Simulation summary

WAl3 (C2/m), Zr substituting for W (11-fold site), 6.25% Zr
functional: DFT (r2SCAN)
density of states within about 0.4 eV of the Fermi level: 0.219 states/eV per atom

MgLa12Al3 (P4/mmm)
functional: r2SCAN-L
density of states within about 0.4 eV of the Fermi level: 1.273 states/eV per atom

W₂Re₂MoS₆Se₄ (Cm)
functional: r2SCAN+D3(BJ)
density of states within about 0.4 eV of the Fermi level: 0.315 states/eV per atom
energy of mixing from W2Mo3S6Se4 and W2Re3S6Se4 in the Cm structure: 18.44 meV/atom

WPt₁₄Pd (P4/mmm)
functional: LDA (VWN)
density of states within about 0.4 eV of the Fermi level: 1.224 states/eV per atom

ordered Ba₀.₅Sr₀.₅Ga₃Al₀.₇₅In₀.₂₅ (I4mm)
functional: DFT (PBEsol)
remark: doubtful
density of states within about 0.4 eV of the Fermi level: 0.298 states/eV per atom

SrCu₂O₃ (Cmmm), substitutional fluorine on the oxygen site (3-fold site), with 8.33% fluorine
functional: DFT (PBEsol)
density of states within about 0.4 eV of the Fermi level: 0.306 states/eV per atom

PdAu₂In (P4/mmm), substitutional mercury on the gold site, 1 of 16 replaced
functional: BLYP
density of states within about 0.4 eV of the Fermi level: 0.396 states/eV per atom

TiCoNiCu (Pmmm), Au substituting for Cu, 1 in 8
functional: DFT (r2SCAN)
density of states within about 0.4 eV of the Fermi level: 0.408 states/eV per atom

AuCu (Pmma), substitutional cadmium on the gold site, 1 of 16 replaced
functional: DFT (PBEsol)
density of states within about 0.4 eV of the Fermi level: 0.294 states/eV per atom

Sr5Ge3 (I4/mcm), La substituting for Sr (4-fold site), 10% La
functional: AM05
remark: doubtful: the average over energy may be far from the value at the Fermi level itself, and can even change the other way
density of states within about 0.4 eV of the Fermi level: 0.402 states/eV per atom

Co₃PtAl₄ (R3)
functional: DFT (PBEsol)
density of states within about 0.4 eV of the Fermi level: 0.782 states/eV per atom
spin polarisation near the Fermi level: -8.81 %
shear modulus (Hill average): 79.69 GPa
Young's modulus (Hill average): 207.7 GPa
highest zone-centre vibration of the computed cell: 405.1 cm⁻¹
largest spin moment on one atom: 0.256 μB

TiMo₂Si₂C₅ (P3m1), substitutional indium on the silicon site (site 1 of 2), 1 of 8 replaced
functional: DFT-LDA
density of states within about 0.4 eV of the Fermi level: 0.482 states/eV per atom